First-principles data

formula; symmetry; system; lab value; method; remark; electron affinity [eV]
AgBiO2; C2/m; (010) surface, 8.8 Å film; -; hybrid DFT (HSE06); -; 3.08
(010) AlGa2As2Sb surface; Imm2; 4.1 Å film; -; DFT (PBEsol); -; 3.93
InAlN2; Pna21; (100) surface, 11.5 Å film; -; PBE+D3(BJ); -; 4.15
Al2SeS; R3m; sheet, 2 layers; -; HSE06@PBE; doubtful; 3.77
PtZrSn2S4Se4; -; neutral antisite tin on the selenium sublattice (Sn(Se)) (next to 1 Pt and 2 Sn) in a sheet, 36-atom cell; -; DFT (PBEsol); doubtful; 5.18
HfZrO4; Pmmn; (100) surface, 3.6 Å film; -; PBE0@PBE; -; 1.41
(010) ordered Ge0.5Sn0.5O2 surface; Cmmm; 6.6 Å film; -; HSE06@PBE; -; 6.19
SnPb3O4; Pm; nanosheet, 2 layers; -; DFT (LDA); doubtful; 3.64
(110) chalcopyrite AlCuS2 surface; -; 3.8 Å film; -; DFT (PBEsol); -; 3.07
(110) ordered Sc0.5In0.5N surface; P4/mmm; 4.5 Å film; -; DFT (PBE); -; 3.49
(110) rock-salt MgO surface; -; 7.5 Å film; MgO (Fm-3m): electron affinity = 1 eV; r2SCAN+D4; -; 2.24
(001) CuP2 surface; P21/c; 13.9 Å film; -; PBE+D3(BJ); -; 5.19
(010) ordered Ge0.5Si0.5O2 surface; Cmmm; 6.1 Å film; -; DFT (LDA); -; 5.84
(100) ZnSrNF surface; P4/nmm; 7.3 Å film; -; AM05; -; 3.09
(100) In3AsSb2 surface; I-4m2; 9.2 Å film; -; DFT (PBE); -; 4.03
ordered W0.5Mo0.5Te2; Cm; nanosheet, 4 layers; -; rVV10; doubtful; 4.11
beta-GaS; -; nanosheet, 2 layers; -; rev-vdW-DF2; -; 4.11
PbTe; -; (010) thin film, about 8 Å thick, with S for the outermost Te; -; WC; -; 4.26
Ga2InSe3; -; nanosheet; -; DFT (PBE); -; 3.80
SiH; P-3m1; sheet, 4 layers; -; HSE06@PBE; -; 2.74
GeCrTe3; -; nanosheet; -; hybrid DFT (HSE06); -; 4.21
HfSSe; P21/m; nanosheet, 2 layers; -; PBE+D3(BJ); -; 5.09
(110) ordered Sc0.6In0.4N surface; C2/m; 9.1 Å film; -; PBE0+D3(BJ); -; 2.55
In2PAs; I-42d; (110) surface, 4.3 Å film; -; DFT (PBE); -; 3.57
(001) alpha-MgH2 surface; -; 15.0 Å film; -; DFT (PBE); -; 2.03
Ga3PAs2; Imm2; (100) surface, 5.9 Å film; -; DFT (PBEsol); -; 4.94
(0001) α-quartz GeO2 surface; -; 7.7 Å film; -; DFT (PBE); -; 5.67
Sn4S5Se3; Pm; sheet, 1 layer; -; DFT (LDA); doubtful; 5.46
(010) ordered Ga0.4Al0.6P0.8As0.2 surface; Cm; 3.9 Å film; -; DFT (PBEsol); -; 3.84
Zr2HfSeS5; -; nanosheet; -; DFT (PBEsol); -; 5.28
Pb2SSe; P4/mmm; (110) surface, 6.0 Å film; -; MS2; -; 2.85
(001) NaCl-type HoN surface; -; 4.8 Å film; -; DFT (PBEsol); -; 2.39